DFT results

crystal; symmetry; system; functional; result; measured
AgAlGeS₄; I4̄; ε_[001] = +2%, uniaxial; GGA-PBEsol; "onset energy of strong light absorption (abs. coeff. 10/μm) 2.402 eV; reflectance R at λ = 589 nm 26.20 %; refractive index n (λ = 589 nm) 3.097; 589 nm extinction coefficient 0.025; refractive index n (λ = 193 nm) 2.239; 193 nm extinction coefficient 1.783"; -
RbKCdO2; I4mm; +3% biaxial strain in the (001) plane; HSE; "onset energy of strong light absorption (abs. coeff. 10/μm) 4.215 eV; reflectance R at λ = 589 nm 7.544 %; refractive index n (λ = 589 nm) 1.757; 589 nm extinction coefficient 0.000; refractive index n (λ = 193 nm) 1.577; 193 nm extinction coefficient 1.250"; -
PtTl₂F₆; P3̄m1; ε_[11̄00] = -3%, uniaxial; HSE; "onset energy of strong light absorption (abs. coeff. 10/μm) 4.009 eV; reflectance R at λ = 589 nm 9.823 %; refractive index n (λ = 589 nm) 1.913; 589 nm extinction coefficient 0.000; refractive index n (λ = 193 nm) 2.292; 193 nm extinction coefficient 0.066"; -
ordered AgIn₀.₅Ga₀.₅O₂; P312; -; GGA-PBEsol; "onset energy of strong light absorption (abs. coeff. 10/μm) 2.920 eV; reflectance R at λ = 589 nm 21.71 %; refractive index n (λ = 589 nm) 2.744; 589 nm extinction coefficient 0.032; refractive index n (λ = 193 nm) 1.479; 193 nm extinction coefficient 0.781"; -
SnV₂O₆; C2/c; -; GGA-PBEsol; "onset energy of strong light absorption (abs. coeff. 10/μm) 0.928 eV; reflectance R at λ = 589 nm 27.62 %; refractive index n (λ = 589 nm) 2.861; 589 nm extinction coefficient 0.951; refractive index n (λ = 193 nm) 2.038; 193 nm extinction coefficient 1.604"; -
Mg₃BN₃; P4/mmm; -; mBJ; "onset energy of strong light absorption (abs. coeff. 10/μm) 4.410 eV; reflectance R at λ = 589 nm 11.96 %; refractive index n (λ = 589 nm) 2.057; 589 nm extinction coefficient 0.038; refractive index n (λ = 193 nm) 2.305; 193 nm extinction coefficient 0.481"; -
Ca₂Ga₂O₅; Ima2; -; r²SCAN; "onset energy of strong light absorption (abs. coeff. 10/μm) 4.879 eV; reflectance R at λ = 589 nm 10.11 %; refractive index n (λ = 589 nm) 1.932; 589 nm extinction coefficient 0.000; refractive index n (λ = 193 nm) 2.346"; -
Ag2CdSnTe4; I-42m; -1% uniaxial strain along [001]; r²SCAN; "onset energy of strong light absorption (abs. coeff. 10/μm) 1.155 eV; reflectance R at λ = 589 nm 25.28 %; refractive index n (λ = 589 nm) 2.827; 589 nm extinction coefficient 0.699; refractive index n (λ = 193 nm) 1.507; 193 nm extinction coefficient 2.102"; -
PbSnO₂; Pmmn; fixed BaSnO₂ cell; mBEEF; "onset energy of strong light absorption (abs. coeff. 10/μm) 1.799 eV; reflectance R at λ = 589 nm 16.81 %; refractive index n (λ = 589 nm) 2.273; 589 nm extinction coefficient 0.467; refractive index n (λ = 193 nm) 1.780; 193 nm extinction coefficient 1.296"; -
YGeTaO₆; P312; (0001) in-plane biaxial strain of -1%; mBJ; "onset energy of strong light absorption (abs. coeff. 10/μm) 5.668 eV; reflectance R at λ = 589 nm 9.865 %; refractive index n (λ = 589 nm) 1.916; 589 nm extinction coefficient 0.000; refractive index n (λ = 193 nm) 2.284; 193 nm extinction coefficient 0.960"; -
Y₂InGa₂N₅; I4mm; -; r²SCAN; "onset energy of strong light absorption (abs. coeff. 10/μm) 2.840 eV; reflectance R at λ = 589 nm 26.20 %; refractive index n (λ = 589 nm) 3.055; 589 nm extinction coefficient 0.339; refractive index n (λ = 193 nm) 2.241; 193 nm extinction coefficient 1.615"; -
ZnTe; P4₂/mnm; -; r2SCAN+D3(BJ); "onset energy of strong light absorption (abs. coeff. 10/μm) 2.983 eV; reflectance R at λ = 589 nm 27.18 %; refractive index n (λ = 589 nm) 3.177; 589 nm extinction coefficient 0.052; refractive index n (λ = 193 nm) 1.619; 193 nm extinction coefficient 2.498"; ZnTe (cubic, F-43m): refractive index 2.7 (at 10600 nm)
ordered La₂Ti₀.₅Zr₀.₅O₅; Amm2; -; r²SCAN; "onset energy of strong light absorption (abs. coeff. 10/μm) 3.854 eV; reflectance R at λ = 589 nm 12.84 %; refractive index n (λ = 589 nm) 2.116; 589 nm extinction coefficient 0.000; refractive index n (λ = 193 nm) 2.320; 193 nm extinction coefficient 1.142"; -
GeTiO₃; P4mm; fixed GeZrO₃ cell; r²SCAN; "onset energy of strong light absorption (abs. coeff. 10/μm) 3.090 eV; reflectance R at λ = 589 nm 19.17 %; refractive index n (λ = 589 nm) 2.558; 589 nm extinction coefficient 0.000; refractive index n (λ = 193 nm) 2.627; 193 nm extinction coefficient 1.648"; -
HfGeO₄; I4₁/a; (110) in-plane biaxial strain of +2.4%; r2SCAN+rVV10; "onset energy of strong light absorption (abs. coeff. 10/μm) 5.137 eV; reflectance R at λ = 589 nm 12.69 %; refractive index n (λ = 589 nm) 2.107; 589 nm extinction coefficient 0.000; refractive index n (λ = 193 nm) 2.606; 193 nm extinction coefficient 0.484"; -
K₂SnH₅F; I4mm; -; GGA-PBEsol; "onset energy of strong light absorption (abs. coeff. 10/μm) 4.305 eV; reflectance R at λ = 589 nm 9.931 %; refractive index n (λ = 589 nm) 1.920; 589 nm extinction coefficient 0.005; refractive index n (λ = 193 nm) 1.863; 193 nm extinction coefficient 1.378"; -